First-principles data

DFT-r2SCAN run on KSn2SiP3 (Pmc21) (remark: doubtful: it includes the strain energy of another functional's geometry) finished: energy of mixing ΔE_mix (reference states: KSn3P3 and KSi3P3, both in space group Pnma) = 38.35 meV per atom